According to r²SCAN, (H3O)LiSO4 (space group Pna21) has an average atomic basin volume of lithium from Bader analysis of 3.2 Å3, an average atomic basin volume of hydrogen from Bader analysis of 1.3 Å3, an average atomic basin volume of sulfur from Bader analysis of 3.5 Å3 and an average atomic basin volume of oxygen from Bader analysis of 17.2 Å3.
At the r²SCAN level, Au2 Cu5 Pd5 (space group C2/m) shows an average atomic basin volume of palladium from Bader analysis of 15.4 Å3, an average atomic basin volume of copper from Bader analysis of 11.2 Å3 and an average atomic basin volume of gold from Bader analysis of 17.6 Å3.
At the r²SCAN level, Ce3 Ga1 (space group Pm-3m) shows an average atomic basin volume of cerium from Bader analysis of 25.1 Å3 and an average atomic basin volume of gallium from Bader analysis of 28.6 Å3.
According to r2SCAN+U, Bi2 Fe1 O6 Y1 (space group R3) has an average atomic basin volume of yttrium from Bader analysis of 12.3 Å3, an average atomic basin volume of bismuth from Bader analysis of 19.3 Å3, an average atomic basin volume of iron from Bader analysis of 8.1 Å3 and an average atomic basin volume of oxygen from Bader analysis of 13.9 Å3.
According to r2SCAN+rVV10, Bi5 Pd2 Sr5 (space group C2/m) has an average atomic basin volume of strontium from Bader analysis of 21.0 Å3, an average atomic basin volume of palladium from Bader analysis of 27.6 Å3 and an average atomic basin volume of bismuth from Bader analysis of 43.8 Å3.
According to r2SCAN+U, Ba1 O15 V10 (space group Cmce) has an average atomic basin volume of barium from Bader analysis of 23.1 Å3, an average atomic basin volume of vanadium from Bader analysis of 8.0 Å3 and an average atomic basin volume of oxygen from Bader analysis of 11.8 Å3.
According to r2SCAN+U+rVV10, NaCaVCl6 (space group P-31c) has an average atomic basin volume of sodium from Bader analysis of 9.4 Å3, an average atomic basin volume of calcium from Bader analysis of 13.1 Å3, an average atomic basin volume of vanadium from Bader analysis of 9.3 Å3 and an average atomic basin volume of chlorine from Bader analysis of 31.4 Å3.
At the r²SCAN level, Ga1 Ni1 Sr1 Zn2 (space group Imm2) shows an average atomic basin volume of strontium from Bader analysis of 18.7 Å3, an average atomic basin volume of nickel from Bader analysis of 18.0 Å3, an average atomic basin volume of zinc from Bader analysis of 18.6 Å3 and an average atomic basin volume of gallium from Bader analysis of 20.9 Å3.
According to r²SCAN, Ag1 Li2 O4 P1 (space group I-42m) has an average atomic basin volume of lithium from Bader analysis of 3.1 Å3, an average atomic basin volume of silver from Bader analysis of 18.7 Å3, an average atomic basin volume of phosphorus from Bader analysis of 2.8 Å3 and an average atomic basin volume of oxygen from Bader analysis of 14.7 Å3.
According to r²SCAN, Cu1 Pt1 Zn2 (space group Pmmn) has an average atomic basin volume of platinum from Bader analysis of 19.6 Å3, an average atomic basin volume of copper from Bader analysis of 11.7 Å3 and an average atomic basin volume of zinc from Bader analysis of 11.2 Å3.
At the r²SCAN level, Li2Mg3PaSe6 (space group C2/m) shows an average atomic basin volume of lithium from Bader analysis of 4.0 Å3, an average atomic basin volume of magnesium from Bader analysis of 6.1 Å3, an average atomic basin volume of protactinium from Bader analysis of 20.8 Å3 and an average atomic basin volume of selenium from Bader analysis of 35.6 Å3.
According to r²SCAN, LaGa2 (space group P6/mmm) has an average atomic basin volume of lanthanum from Bader analysis of 24.3 Å3 and an average atomic basin volume of gallium from Bader analysis of 23.7 Å3.